Q: What does r2SCAN give for Ni3CdH (space group Pm-3m)?
A: The maximum atomic magnetic moment μ_max is 0.29 Bohr magnetons, the magnetization is 0.17 T, the absolute value of the spin polarization at EF is 77 % and the min(E_non-FM) − EFM is 11 meV per magnetic atom.

Q: What does r2SCAN give for CrN2 (space group Fd-3m) (remark: the magnetic order is undecided)?
A: The maximum atomic magnetic moment μ_max is 0.16 Bohr magnetons, the magnetization is 0.00 T, the absolute value of the spin polarization at EF is 55 % and the min(E_non-FM) − EFM is 3.5 meV per magnetic atom.

Q: What does r2SCAN+U give for NiMnF4 (space group P21/c)?
A: The maximum atomic magnetic moment μ_max is 4.25 Bohr magnetons, the magnetization is 0.53 T and the min(E_non-FM) − EFM is -17 meV per magnetic atom.

Q: What does r2SCAN give for YMnPt (space group P63/mmc)?
A: The maximum atomic magnetic moment μ_max is 3.79 Bohr magnetons, the magnetization is 0.00 T, the absolute value of the spin polarization at EF is 0.0 % and the min(E_non-FM) − EFM is -68 meV per magnetic atom.

Q: What does r2SCAN+U give for Cs2NiO2(O2) (space group C2/c)?
A: The maximum atomic magnetic moment μ_max is 0.78 Bohr magnetons, the magnetization is 0.07 T and the min(E_non-FM) − EFM is -2 meV per magnetic atom.

Task: estimate the r2SCAN result for Na4Mn3CdAs4 (space group P-42m) (remark: the magnetic order is undecided).
Answer: maximum atomic magnetic moment μ_max 4.14 Bohr magnetons, magnetization 0.00 T and min(E_non-FM) − EFM -335 meV per magnetic atom

Task: estimate the r2SCAN+U result for FeNbI6 (space group P-1) (remark: the magnetic order is undecided).
Answer: maximum atomic magnetic moment μ_max 3.61 Bohr magnetons, magnetization 0.12 T, absolute value of the spin polarization at EF 100 % and min(E_non-FM) − EFM 2 meV per magnetic atom

Task: estimate the r2SCAN result for SrEuNi4P4 (space group P4/mmm).
Answer: maximum atomic magnetic moment μ_max 6.63 Bohr magnetons, magnetization 0.00 T, absolute value of the spin polarization at EF 0.0 % and min(E_non-FM) − EFM -7 meV per magnetic atom

Task: estimate the r2SCAN result for U3P2Se (space group C2/m).
Answer: maximum atomic magnetic moment μ_max 2.35 Bohr magnetons and absolute value of the spin polarization at EF 9 %

Measurements on MgFe2O4 (Fd-3m) find a saturation magnetisation of 0.145 T (depends on heat treatment). Measurements on MgFe2O4 (spinel, Fd-3m) find an ordered moment of 2.48 μB (for Fe, Fe3+ on octahedral B site, 14 mol% Mg on A sites, neutron diffraction).
Q: What does r2SCAN give for MgFe2O4 (space group R-3m)?
A: The maximum atomic magnetic moment μ_max is 3.86 Bohr magnetons, the magnetization is 0.00 T and the min(E_non-FM) − EFM is -201 meV per magnetic atom.

Task: estimate the r2SCAN result for Ba2UZrO6 (space group Fm-3m).
Answer: maximum atomic magnetic moment μ_max 1.61 Bohr magnetons, magnetization 0.00 T and min(E_non-FM) − EFM -1 meV per magnetic atom

In experiments on MnPd3 (I4/mmm), the ordered moment is 4.1 μB (tetragonal, for Mn, 77 K).
Task: estimate the PBE result for D023 MnPd3 (space group I4/mmm).
Answer: maximum atomic magnetic moment μ_max 3.95 Bohr magnetons, magnetization 0.00 T, absolute value of the spin polarization at EF 0.0 % and min(E_non-FM) − EFM -55 meV per magnetic atom